Simulation summary

| crystal | system | method | remark | hole mass (harmonic mean over directions) [m_e] |
|---|---|---|---|---|
| Ga2SeS | sheet | PBE+D3(BJ) | doubtful | 2.400 |